First-principles data

Formula, Symmetry, Method, Remark, Result
CsRbFCl, P4mm, DFT (PBE), -, K0 13 GPa
ThCu2Sn2, "P4/nmm, No. 129", DFT (PBEsol), -, density of states N(E) averaged over approximately EF ± 0.2 eV 0.294 states/eV per atom
HoMn9Ge2, "I41/amd, No. 141", DFT (PBE), 4f levels left out, "calculated k-mesh bandgap (can be wider than the actual bandgap, values under 0.1 eV given as 0) 0.00 eV"
In3Li5O4, C2/m, DFT (PBEsol), -, E_form -1.20 eV per atom